Calculated properties

compound  case  method  remark  quadrupole coupling C_Q of ¹¹⁵In [MHz]
amorphous-phase In2O3  In atom (bonded to 4 O; 2.75 Å from the defect) at an O vacancy holding two H (charge +2; as one H on metal and a hydroxyl; the missing O was bonded to 4 In; nearest metals In at 1.9 Å, In at 2.2 Å, In at 2.3 Å, In at 2.5 Å and In at 3.7 Å)  LAK on r2SCAN geometries  such values missed their lab check, which had only other elements; a learned potential made the glass; the sign means little, as η is near 1  185
amorphous InGaZnO4 with a low mass density of 4.75 g cm⁻³  In atom (bonded to 5 O; 2.78 Å from the defect) at an O vacancy holding two H (charge +2; as one H on metal and a hydroxyl; the missing O was bonded to 2 In, 1 Ga and 1 Zn; nearest metals Ga at 1.9 Å, In at 2.2 Å, In at 2.6 Å, Zn at 2.6 Å and Zn at 3.5 Å)  LAK on r2SCAN geometries  such values missed their lab check, which had only other elements; a learned potential made the glass  174
a-InGaZnO (In:Ga:Zn = 5:1:6)  In atom (bonded to 5 O at 2.08 to 2.27 Å), defect-free, quenched sample 3  LAK on r2SCAN geometries  such values missed their lab check, which had only other elements; a learned potential made the glass  262
amorphous In-Ga-Zn oxide (In:Ga:Zn = 2:1:1)  In atom (bonded to 5 O at 2.06 to 2.24 Å), defect-free, quenched sample 5  LAK on r2SCAN geometries  such values missed their lab check, which had only other elements; a learned potential made the glass  244
amorphous In-Zn oxide (In:Zn = 2:1)  In atom (bonded to 6 O at 2.15 to 2.28 Å), defect-free, quenched sample 2  HSE06 on r2SCAN geometries  such values missed their lab check, which had only other elements; a learned potential made the glass  99
a-InZnO (In:Zn = 1:5)  In atom (bonded to 6 O; 2.54 Å from the defect) at interstitial H (charge -1; as H on metal; nearest metals Zn at 1.7 Å, Zn at 1.9 Å, In at 2.5 Å, Zn at 2.6 Å and Zn at 2.7 Å)  HSE06 on r2SCAN geometries  such values missed their lab check, which had only other elements; a learned potential made the glass; usually not the lowest form at this charge  123
amorphous In-Ga-Zn oxide (In:Ga:Zn = 3:1:1)  In atom (bonded to 5 O; to 6 O without the defect; 3.64 Å from the defect) at an O vacancy holding one H (charge -1; as H on metal; the missing O was bonded to 3 In; nearest metals In at 1.8 Å, In at 2.0 Å, In at 2.5 Å, Zn at 2.6 Å and In at 3.6 Å)  LAK on r2SCAN geometries  such values missed their lab check, which had only other elements; a learned potential made the glass; metals trap two of the electrons, and in HSE06 such forms are almost never as stable as charge +1  -351
a-InGaZnO (In:Ga:Zn = 4:1:1)  In atom (bonded to 5 O; 3.48 Å from the defect) at an O vacancy holding one H (charge +1; as H on metal; the missing O was bonded to 3 In and 1 Ga; nearest metals In at 2.2 Å, In at 2.3 Å, Zn at 2.8 Å, In at 2.8 Å and Ga at 3.3 Å)  LAK on r2SCAN geometries  such values missed their lab check, which had only other elements; a learned potential made the glass  210